DFT results

orthorhombic PbIrCa (Pnma) was studied in r²SCAN, where its G-modulus equals 26 GPa and its E-modulus equals 71 GPa.
Within r²SCAN+rVV10, PbAlF7 (Cmme) is found to have a mean atomic volume of 11.6 Å3/atom.